- orthorhombic NiPd₂PtSi₂ (space group No. 25), periodic 3/3 multilayer: N12 mean density of states in a window of roughly ±0.4 eV centred on EF 0.212 states/eV per atom
- tetragonal CoFeMgNb (space group No. 129), periodic 1/1 multilayer: HSE06 mean density of states in a window of roughly ±0.4 eV centred on EF 0.117 states/eV per atom
- monoclinic MoSe₄Zr (space group No. 8): r²SCAN+D3(BJ) mean density of states in a window of roughly ±0.4 eV centred on EF 0.526 states/eV per atom
- Mg2Y3Zn (space group P-3m1): WC mean density of states in a window of roughly ±0.4 eV centred on EF 1.013 states/eV per atom